Computed values

Within r²SCAN, a single interstitial Mn atom in a-Al2O3 (in the +2 charge state, mean over the most stable site of each cell) (remark: this method missed its lab check; a learned potential made the glass) is found to have a d_min(Mn–X), X = any neighbouring atom of 2.04 Å.